First-principles data

monoclinic SnGe (space group #8), substitutional phosphorus impurity at the germanium site (site 1 of 5), site fraction 1/15 by PBEsol -> substitution energy E_sub 0.49 eV
tetragonal Si2GeSn (space group #115), substitutional bismuth impurity at the tin site, (001)-oriented, in-plane biaxial strain of +2%, 1 of 8 sites doped by MACE-MPA-0 (machine-learned potential) -> substitution energy E_sub 0.70 eV
beta-Ge3N4, substitutional oxygen impurity at the nitrogen site (site 2 of 2), site fraction 1/16 by PBE -> substitution energy E_sub -0.78 eV
Zr2AlN MAX phase, substitutional phosphorus impurity at the nitrogen site, site fraction 1/8 by LDA (remark: doubtful: it includes the strain energy of another functional's geometry) -> substitution energy E_sub 3.24 eV
trigonal HfSSe (space group #156), substitutional phosphorus impurity at the selenium site, site fraction 1/9 by LDA (remark: doubtful: it includes the strain energy of another functional's geometry) -> substitution energy E_sub 2.04 eV
trigonal Ga3PAsSb (space group #156), substitutional tin impurity at the antimony site, site fraction 1/4 by SevenNet-0 (machine-learned potential) -> substitution energy E_sub 0.41 eV
trigonal Nb2WCN2 (space group #156), substitutional selenium impurity at the carbon site, site fraction 1/4 by r2SCAN (remark: doubtful: it includes the strain energy of another functional's geometry) -> substitution energy E_sub 3.56 eV
monoclinic Li6Cl5Br (space group #10), substitutional fluorine impurity at the chlorine site (site 2 of 3), site fraction 1/10 by PBEsol -> substitution energy E_sub -1.52 eV
HfMo2 (space group Fd-3m), Nb substituting for Hf, 1 in 8 by r2SCAN (remark: doubtful: it includes the strain energy of another functional's geometry) -> substitution energy E_sub 0.61 eV
tetragonal La2Bi (space group #139), substitutional tantalum impurity at the lanthanum site (5-fold site), site fraction 1/20 by PBE -> substitution energy E_sub 3.98 eV
monoclinic Ga5Al2PAs6 (space group #8), substitutional zinc impurity at the aluminum site (site 2 of 2), site fraction 1/6 by r2SCAN+rVV10 (remark: doubtful: it includes the strain energy of another functional's geometry) -> substitution energy E_sub 1.25 eV
hexagonal ZnSe, substitutional antimony impurity at the selenium site, (0001)-oriented, in-plane biaxial strain of +2%, 1 of 18 sites doped by PET-OMat-S (machine-learned potential) -> substitution energy E_sub 2.08 eV